DFT results

According to r2SCAN with semicore states, an O atom (bonded to 4 In at 2.10 to 2.28 Å) in In2O3 with an amorphous structure (defect-free, quenched sample 7) (remark: such values missed their lab check; a learned potential made the glass) has a quadrupole coupling C_Q of ¹⁷O of -1.69 MHz.

At the LAK on r2SCAN geometries level, an O atom (bonded to 4 In; 3.16 Å from the defect) at interstitial H (charge -1; as a hydroxyl; nearest metals Zn at 2.4 Å, Zn at 2.6 Å, In at 2.7 Å, In at 2.8 Å and In at 2.8 Å) in amorphous indium-zinc oxide (2:1 In:Zn) (remark: such values missed their lab check; a learned potential made the glass; it may ionize in a larger cell; metals trap two of the electrons, and in HSE06 such forms are almost never as stable as charge +1) shows a quadrupole coupling C_Q of ¹⁷O of -2.29 MHz.

At the r2SCAN with semicore states level, an O atom (bonded to 3 Ga at 1.90 to 2.12 Å) in Ga2O3 with an amorphous structure (defect-free, quenched sample 7) (remark: such values missed their lab check; a learned potential made the glass) shows a quadrupole coupling C_Q of ¹⁷O of 5.27 MHz.

At the DFT (r2SCAN) level, an O atom (bonded to 1 In and 2 Ga; 3.49 Å from the defect) at an O vacancy (charge 0; the missing O was bonded to 1 In and 2 Ga; nearest metals In at 1.6 Å, Ga at 1.8 Å, Ga at 2.1 Å, In at 2.9 Å and In at 3.6 Å) in amorphous InGaZnO_x (In/Ga/Zn molar ratio 2/3/1) (remark: such values missed their lab check; a learned potential made the glass) shows a quadrupole coupling C_Q of ¹⁷O of -3.37 MHz and a field-gradient asymmetry η of 0.87.

At the r2SCAN with semicore states level, an O atom (bonded to 1 In and 2 Ga at 1.83 to 2.22 Å) in amorphous indium-gallium oxide (1:2 In:Ga) (defect-free, quenched sample 4) (remark: such values missed their lab check; a learned potential made the glass) shows a quadrupole coupling C_Q of ¹⁷O of 4.05 MHz.

At the r2SCAN with semicore states level, an O atom (bonded to 2 Ga and 1 Zn at 1.77 to 2.14 Å) in amorphous gallium-zinc oxide (1:1 Ga:Zn) (defect-free, quenched sample 4) (remark: such values missed their lab check; a learned potential made the glass) shows a quadrupole coupling C_Q of ¹⁷O of -5.04 MHz.

At the r2SCAN with semicore states level, an O atom (bonded to 2 In, 1 Ga and 1 Zn at 1.91 to 2.17 Å) in amorphous InGaZnO_x (In/Ga/Zn molar ratio 1/1/2) (defect-free, quenched sample 7) (remark: such values missed their lab check; a learned potential made the glass) shows a quadrupole coupling C_Q of ¹⁷O of -1.03 MHz.

At the r2SCAN with semicore states level, an O atom (bonded to 2 In and 2 Zn at 1.93 to 2.24 Å) in amorphous InGaZnO_x (In/Ga/Zn molar ratio 5/1/6) (defect-free, quenched sample 6) (remark: such values missed their lab check; a learned potential made the glass) shows a quadrupole coupling C_Q of ¹⁷O of -1.94 MHz.

At the DFT (r2SCAN) level, an O atom (bonded to 1 In, 2 Ga and 1 Zn; 3.07 Å from the defect) at interstitial H (charge +1; as a hydroxyl; nearest metals Ga at 2.4 Å, Ga at 2.4 Å, Zn at 2.6 Å, Zn at 2.7 Å and In at 2.8 Å) in amorphous InGaZnO_x (In/Ga/Zn molar ratio 1/2/1) (remark: such values missed their lab check; a learned potential made the glass) shows a quadrupole coupling C_Q of ¹⁷O of 1.15 MHz and a field-gradient asymmetry η of 0.56.

According to DFT (r2SCAN), an O atom (bonded to 1 In and 3 Zn; 2.91 Å from the defect) at an O vacancy (charge +2; the missing O was bonded to 3 In and 1 Zn; nearest metals In at 2.2 Å, Zn at 2.4 Å, In at 2.4 Å, In at 2.5 Å and Zn at 2.8 Å) in amorphous InGaZnO_x (In/Ga/Zn molar ratio 2/1/3) (remark: such values missed their lab check; a learned potential made the glass; the sign means little, as η is near 1) has a quadrupole coupling C_Q of ¹⁷O of 2.60 MHz and a field-gradient asymmetry η of 0.96.

According to HSE06 on r2SCAN geometries, an O atom (bonded to 2 In and 2 Zn; 3.18 Å from the defect) at an O vacancy (charge +2; the missing O was bonded to 2 In and 2 Zn; nearest metals Zn at 2.4 Å, In at 2.6 Å, Zn at 2.6 Å, In at 2.7 Å and In at 3.3 Å) in amorphous InGaZnO_x (In/Ga/Zn molar ratio 5/1/3) (remark: such values missed their lab check; a learned potential made the glass; includes a lasting rearrangement of the glass) has a quadrupole coupling C_Q of ¹⁷O of -2.35 MHz.

According to HSE06 on r2SCAN geometries, an O atom (bonded to 2 Ga and 1 Zn; 3.88 Å from the defect) at interstitial H (charge -1; as a hydroxyl; nearest metals Ga at 2.3 Å, Zn at 2.4 Å, Ga at 2.5 Å, Ga at 2.5 Å and Zn at 2.7 Å) in amorphous gallium-zinc oxide (2:1 Ga:Zn) (remark: such values missed their lab check; a learned potential made the glass; metals trap two of the electrons; includes a lasting rearrangement of the glass) has a quadrupole coupling C_Q of ¹⁷O of -5.46 MHz.